First-principles data

Calculations on MoPO4 (space group Cmcm) with r2SCAN+U yield a C11 of 290 GPa, a C12 of 85.5 GPa, a C13 of 134 GPa, a C22 of 130 GPa, a C23 of 68.4 GPa and a C33 of 160 GPa.
Calculations on Sc6Ni5 (space group Immm) with r2SCAN yield a C11 of 153 GPa, a C12 of 69.2 GPa, a C13 of 75.6 GPa, a C22 of 167 GPa, a C23 of 65.9 GPa and a C33 of 150 GPa.
With r2SCAN+rVV10, we obtain for C14H12N4O3 (space group P-1) a C24 of 1.2 GPa, a C25 of -1.1 GPa, a C26 of 0.4 GPa, a C34 of -4.6 GPa, a C35 of -3.8 GPa and a C36 of -0.1 GPa.
Calculations on Mg2ScCr3S8 (space group R-3m) with r2SCAN yield a C11 of 136 GPa, a C12 of 59.3 GPa, a C13 of 54.6 GPa, a C33 of 141 GPa, a C44 of 27.3 GPa and a C14 of 11.0 GPa.
With r2SCAN+rVV10, we obtain for C6H4Br2S (space group P21/c) a C11 of 28.1 GPa, a C12 of 5.9 GPa, a C13 of 5.6 GPa, a C22 of 17.7 GPa, a C23 of 7.5 GPa and a C33 of 18.0 GPa.
With r2SCAN+U, we obtain for CoMnCr2O6 (space group R3) a C15 of -2.4 GPa.
Calculations on Ta2NbGa (space group P4/mmm) with r2SCAN yield a C11 of 279 GPa, a C12 of 159 GPa, a C13 of 122 GPa, a C33 of 322 GPa, a C44 of 81.0 GPa and a C66 of 97.9 GPa.
Calculations on Y4Se2S (space group R-3m) with r2SCAN+rVV10 yield a C11 of 133 GPa, a C12 of 34.1 GPa, a C13 of 54.7 GPa, a C33 of 127 GPa, a C44 of 51.9 GPa and a C14 of 23.2 GPa.